Calculations on Li4ICl3 (Pm-3m) with PET-OMAD-S (machine-learned potential) (remark: doubtful: the cell and its end members may not have kept one structure) yield an energy relative to the composition-weighted average of LiCl and LiI in their Fm3̄m forms of 68.80 meV atom⁻¹.